DFT results

We ran PET-OMat-S (machine-learned potential) on monoclinic Ba2As3P3 (space group Cm, no. 8) and found that its formation energy is -0.61 eV per atom.

We ran r2SCAN on the (11-20) surface of Cr2SbTe6 (space group P-31m) (10.5 Å film) (remark: not the ground state) and found that its E_vac − E_F is 5.26 eV.

When tetragonal RuCo8 (space group I4/mmm, no. 139) is calculated with TM, the magnetic moment per atom is 1.58 Bohr magnetons per atom.

We ran rVV10 on monoclinic Mg2NiBr6 (space group C2/m, no. 12) (remark: doubtful) and found that its hole eff. mass (directional harmonic avg.) is 1.066 m0.

When Pd-site Cu in tetragonal HfPtPd2 (space group P4/mmm, no. 123) (25% Cu) is calculated with TPSS, the near-Fermi-level density of states (DOS, window half-width ≈ 0.4 eV) is 0.718 states/eV per atom.

We ran HSE06 on the (10-11) surface of Li2SrAg2P2 (space group R-3m) (11.0 Å film) (remark: doubtful: it includes the strain energy of another functional's geometry) and found that its surface energy is 1.04 J/m^2.

We ran PET-OMAD-S (machine-learned potential) on Ca4Pd3PtIn2 (space group P1) and found that its transverse elastic wave velocity in the polycrystal is 1.953 km s⁻¹ and its elastic Debye temperature θ_D is 231.7 K.

When CdHgZn2Te4 (space group Pmm2) is calculated with PBEsol, the calculated maximum bandgap in the neighbourhood of the Fermi energy is 0.443 eV and the calculated HOMO-LUMO gap is 0.443 eV.

When cubic TaFe4In (space group F-43m, no. 216) is calculated with PBEsol+DMFT, the max. long-lived d moment (PM state) is 1.165 Bohr magnetons and the largest equal-time local magnetic moment of any d shell is 2.089 Bohr magnetons.

We ran N12 on a sheet of 12H-CdI2 (space group P-3m1) (3 layers) and found that its valence band maximum below the vacuum level is 6.09 eV.

We ran SevenNet-l3i5 (machine-learned potential) on the (0001) hexagonal RbMo3Se3 surface (space group P6_3/m, no. 176) (8.9 Å film) and found that its surface energy is 0.66 J/m^2.

When orthorhombic Cs2Ni3Te4 (space group Fmmm, no. 69) is calculated with r2SCAN, the average electron effective mass is 0.79 m0.

When trigonal Sc3RuPt2 (space group P-3m1, no. 164) is calculated with optB86b-vdW (remark: doubtful: it includes the strain energy of another functional's geometry), the formation energy is -1.05 eV per atom.

When the (110) tetragonal La3Zn2Al surface (space group P4/mmm, no. 123) (5.2 Å film) is calculated with HSE06 (remark: doubtful), the E_vac − E_F is 2.77 eV.

When a neutral Ga vacancy in Sc3RhGa2 (space group P4/mmm) (24-atom cell, from the pure elements) is calculated with HSE06 (remark: doubtful: it includes the strain energy of another functional's geometry), the E_form is 1.31 eV.

When Ru substituting for V in tetragonal scheelite BiVO4 (space group I41/a) (1 in 4) is calculated with r2SCAN, the unit-cell parameter c is 11.45 angstrom, the mean dopant-site bond length (CN = 4) is 1.881 angstrom and the volume change per atom is 0.464 %.

We ran PBEsol on neutral antisite Na on the Rb sublattice in cubic Rb2NaAsF6 (space group Fm-3m, no. 225) (40-atom cell) and found that its calculated maximum bandgap in the neighbourhood of the Fermi energy is 4.646 eV and its calculated HOMO-LUMO gap is 4.646 eV.

We ran MS1 on a (100) film of Ir8Rh (about 8 Å thick ({110} on the underlying cubic axes), with Ni for the outermost Ir) and found that its near-Fermi-level density of states (DOS, window half-width ≈ 0.2 eV) is 1.034 states/eV per atom, its spin polarisation near the Fermi level is 1.78 % and its largest atomic spin magnetic moment is 0.975 Bohr magnetons.

When the (110) cubic Fr2TlAlF6 surface (space group Fm-3m, no. 225) (6.4 Å film) is calculated with HSE06, the ⟨d_NN⟩ is 2.116 angstrom, the film thickness (nucleus to nucleus) is 4.804 angstrom and the minimum nearest-neighbour distance is 1.775 angstrom.

When the (11-20) trigonal K3Cl2I surface (space group P-3m1, no. 164) (9.2 Å film) is calculated with r²SCAN+D3(BJ), the surface energy is 0.31 J/m^2.

We ran r²SCANh on a neutral K vacancy (site 1 of 2) in RbK2SbBr6 (space group R3) (40-atom cell) (remark: doubtful: the run may have ended in a false, metastable or unconverged electronic or spin state) and found that its calculated maximum bandgap in the neighbourhood of the Fermi energy is 3.365 eV, its calculated HOMO-LUMO gap is 0.344 eV and its largest atomic spin magnetic moment is 0.058 Bohr magnetons.

When Sn substituting for Fe in cubic BaFeO3 (space group Pm-3m) (1 in 8) is calculated with r²SCAN+rVV10, the near-Fermi-level density of states (DOS, window half-width ≈ 0.4 eV) is 0.140 states/eV per atom, the spin polarisation near the Fermi level is 45.55 %, the total magnetic moment per cell is 28 Bohr magnetons and the largest atomic spin magnetic moment is 3.534 Bohr magnetons.

We ran r²SCAN+SOC on the (001) monoclinic Hf2RuAu6 surface (space group C2/m, no. 12) (18.5 Å film) and found that its near-Fermi-level density of states (DOS, window half-width ≈ 0.2 eV) is 0.333 states/eV per atom.

We ran PBEsol+DMFT on cubic NbMn4In (space group F-43m, no. 216) and found that its max. long-lived d moment (PM state) is 2.986 Bohr magnetons and its largest equal-time local magnetic moment of any d shell is 3.333 Bohr magnetons.